- w-AlN, defect pair of a substitutional Ca impurity at the Al site and the H interstitial (Ca_Al–Hᵢ), charge -1, spin 1/2, about Cs symmetry, nucleus: Ca with 4 N at 2.19 to 2.24 Å and 1 H at 2.27 Å, part of the defect, 2.27 Å from the atom with the most spin: DD-PBE0 on HSE06 geometries (remark: this charge is never the stable one; the isotropic part lacks core polarization) isotropic ⁴³Ca hyperfine coupling a 3.05 MHz, axial ⁴³Ca hyperfine coupling b (A∥ = a + 2b) 0.04 MHz
- α-Al₂O₃ (R3̄c, #167), defect pair of a substitutional C impurity at the Al site and a substitutional Ca impurity at the Al site (CAl–CaAl), charge -1, spin 1/2, about C1 symmetry, nucleus: Ca with 6 O at 2.06 to 2.37 Å, part of the defect, 3.18 Å from the atom with the most spin: r2SCAN on HSE06 geometries (remark: the isotropic part lacks core polarization) isotropic ⁴³Ca hyperfine coupling a -1.61 MHz, axial ⁴³Ca hyperfine coupling b (A∥ = a + 2b) -0.35 MHz
- β-Ga2O3 (C2/m), Be on Ga's site next to Ca on Ga's site, charge -1, spin 1/2, on the Ga site with 4 O at a mean 1.84 Å and the Ga site with 6 O at a mean 2.00 Å, about C1 symmetry, nucleus: Ca with 6 O at 2.15 to 2.35 Å, part of the defect, 2.33 Å from the atom with the most spin: r2SCAN on HSE06 geometries (remark: the isotropic part lacks core polarization) isotropic ⁴³Ca hyperfine coupling a 2.31 MHz, axial ⁴³Ca hyperfine coupling b (A∥ = a + 2b) -0.38 MHz
- alpha-GaN, defect pair of a substitutional Ca impurity at the Ga site and a substitutional Sn impurity at the Ga site (CaGa–SnGa), charge +1, spin 1/2, about C1 symmetry, nucleus: Ca with 5 N at 2.19 to 2.96 Å, part of the defect, 2.24 Å from the atom with the most spin: HSE (remark: the isotropic part lacks core polarization) isotropic ⁴³Ca hyperfine coupling a -15.0 MHz, axial ⁴³Ca hyperfine coupling b (A∥ = a + 2b) -7.29 MHz